Calculated properties

transition-state theory on ωB97M-V//PBE0-D3(BJ) gives the gas-phase reaction As(OMe)3 + H2O → As(OH)(OMe)2 + MeOH (remark: not checked against measurements; the barrier from the reactants' complex may be much higher) a common logarithm of the pseudo-unimolecular rate constant in s⁻¹ at 200 °C with the co-reactant at 100 Pa of -9.2, a common logarithm of the pseudo-unimolecular rate constant in s⁻¹ at 300 °C with the co-reactant at 100 Pa of -7.2 and a common logarithm of the pseudo-unimolecular rate constant in s⁻¹ at 400 °C with the co-reactant at 100 Pa of -5.8.

transition-state theory on ωB97M-V//PBE0-D3(BJ) predicts that the gas-phase reaction PH2(tBu) + HF → PH2F + isobutane (remark: not checked against measurements; the barrier from the reactants' complex may be much higher) has a common logarithm of the pseudo-unimolecular rate constant in s⁻¹ at 200 °C with the co-reactant at 100 Pa of -25.7, a common logarithm of the pseudo-unimolecular rate constant in s⁻¹ at 300 °C with the co-reactant at 100 Pa of -20.7 and a common logarithm of the pseudo-unimolecular rate constant in s⁻¹ at 400 °C with the co-reactant at 100 Pa of -17.2.

transition-state theory on CCSD(T)//PBE0-D3(BJ) predicts that the gas-phase reaction AlMe2Cl + NH3 → AlMeCl(NH2) + CH4 (remark: not checked against measurements; the barrier from the reactants' complex may be much higher) has a common logarithm of the pseudo-unimolecular rate constant in s⁻¹ at 200 °C with the co-reactant at 100 Pa of -0.2, a common logarithm of the pseudo-unimolecular rate constant in s⁻¹ at 300 °C with the co-reactant at 100 Pa of 0.3 and a common logarithm of the pseudo-unimolecular rate constant in s⁻¹ at 400 °C with the co-reactant at 100 Pa of 0.7.

transition-state theory on r²SCAN-D4//PBE0-D3(BJ) gives the gas-phase reaction Ir(C5Me5)(CO)2 + NH3 → Ir(NH2)(CO)2 + C5Me5H (remark: not checked against measurements; the saddle lies below the separated products; the barrier from the reactants' complex may be much higher) a common logarithm of the pseudo-unimolecular rate constant in s⁻¹ at 200 °C with the co-reactant at 100 Pa of -11.0, a common logarithm of the pseudo-unimolecular rate constant in s⁻¹ at 300 °C with the co-reactant at 100 Pa of -8.8 and a common logarithm of the pseudo-unimolecular rate constant in s⁻¹ at 400 °C with the co-reactant at 100 Pa of -7.3.

transition-state theory on r²SCAN-D4//PBE0-D3(BJ) predicts that the gas-phase reaction Pt(MeCp)Me3 + H2O → PtMe3(OH) + MeCpH (remark: not checked against measurements; the saddle lies below the separated products; a structure keeps a stray imaginary mode; the barrier from the reactants' complex may be much higher) has a common logarithm of the pseudo-unimolecular rate constant in s⁻¹ at 200 °C with the co-reactant at 100 Pa of -7.0, a common logarithm of the pseudo-unimolecular rate constant in s⁻¹ at 300 °C with the co-reactant at 100 Pa of -4.3 and a common logarithm of the pseudo-unimolecular rate constant in s⁻¹ at 400 °C with the co-reactant at 100 Pa of -3.3.

transition-state theory on CCSD(T)//PBE0-D3(BJ) gives the gas-phase reaction SiMe2(NMe2)2 + NH3 → SiMe(NH2)(NMe2)2 + CH4 (remark: not checked against measurements; the barrier from the reactants' complex may be much higher) a common logarithm of the pseudo-unimolecular rate constant in s⁻¹ at 200 °C with the co-reactant at 100 Pa of -22.8, a common logarithm of the pseudo-unimolecular rate constant in s⁻¹ at 300 °C with the co-reactant at 100 Pa of -18.5 and a common logarithm of the pseudo-unimolecular rate constant in s⁻¹ at 400 °C with the co-reactant at 100 Pa of -15.4.

transition-state theory on ωB97M-V//PBE0-D3(BJ) gives the gas-phase reaction PF3 + H2O → PF2(OH) + HF (remark: not checked against measurements; the barrier from the reactants' complex may be much higher) a common logarithm of the pseudo-unimolecular rate constant in s⁻¹ at 200 °C with the co-reactant at 100 Pa of -12.1, a common logarithm of the pseudo-unimolecular rate constant in s⁻¹ at 300 °C with the co-reactant at 100 Pa of -9.5 and a common logarithm of the pseudo-unimolecular rate constant in s⁻¹ at 400 °C with the co-reactant at 100 Pa of -7.6.

transition-state theory on ωB97M-V//PBE0-D3(BJ) predicts that the gas-phase reaction BMe3 + NH3 → BMe2(NH2) + CH4 (remark: not checked against measurements; the barrier from the reactants' complex may be much higher) has a common logarithm of the pseudo-unimolecular rate constant in s⁻¹ at 200 °C with the co-reactant at 100 Pa of -9.1, a common logarithm of the pseudo-unimolecular rate constant in s⁻¹ at 300 °C with the co-reactant at 100 Pa of -7.1 and a common logarithm of the pseudo-unimolecular rate constant in s⁻¹ at 400 °C with the co-reactant at 100 Pa of -5.7.

transition-state theory on PBE0-D3(BJ) gives the gas-phase reaction NiCl2 + SiH4 → NiHCl + SiH3Cl (remark: not checked against measurements; the saddle lies below the separated products; oxidative addition wasn't searched) a common logarithm of the pseudo-unimolecular rate constant in s⁻¹ at 200 °C with the co-reactant at 100 Pa of -0.7, a common logarithm of the pseudo-unimolecular rate constant in s⁻¹ at 300 °C with the co-reactant at 100 Pa of 0.2 and a common logarithm of the pseudo-unimolecular rate constant in s⁻¹ at 400 °C with the co-reactant at 100 Pa of 0.9.

transition-state theory on ωB97M-V//PBE0-D3(BJ) gives the gas-phase reaction ZnH2 + HF → ZnHF + H2 (remark: not checked against measurements; the barrier from the reactants' complex may be much higher) a common logarithm of the pseudo-unimolecular rate constant in s⁻¹ at 200 °C with the co-reactant at 100 Pa of 0.6, a common logarithm of the pseudo-unimolecular rate constant in s⁻¹ at 300 °C with the co-reactant at 100 Pa of 1.3 and a common logarithm of the pseudo-unimolecular rate constant in s⁻¹ at 400 °C with the co-reactant at 100 Pa of 1.7.

transition-state theory on CCSD(T)//PBE0-D3(BJ) predicts that the gas-phase reaction CrCp2 + NH3 → CrCp(NH2) + CpH (remark: not checked against measurements; a ground state's spin is unsure; the program warned about an electronic state; the products need a change of spin; the barrier from the reactants' complex may be much higher) has a common logarithm of the pseudo-unimolecular rate constant in s⁻¹ at 200 °C with the co-reactant at 100 Pa of -11.3, a common logarithm of the pseudo-unimolecular rate constant in s⁻¹ at 300 °C with the co-reactant at 100 Pa of -8.9 and a common logarithm of the pseudo-unimolecular rate constant in s⁻¹ at 400 °C with the co-reactant at 100 Pa of -7.2.

transition-state theory on PBE0-D3(BJ) predicts that the gas-phase reaction Ni(dmamp)2 + H2 → NiH(dmamp) + Hdmamp (dmamp: 1-dimethylamino-2-methyl-2-propoxo) (remark: not checked against measurements; the saddle lies below the separated products; a ground state's spin is unsure; the products need a change of spin; oxidative addition wasn't searched) has a common logarithm of the pseudo-unimolecular rate constant in s⁻¹ at 200 °C with the co-reactant at 100 Pa of -7.7, a common logarithm of the pseudo-unimolecular rate constant in s⁻¹ at 300 °C with the co-reactant at 100 Pa of -5.6 and a common logarithm of the pseudo-unimolecular rate constant in s⁻¹ at 400 °C with the co-reactant at 100 Pa of -4.1.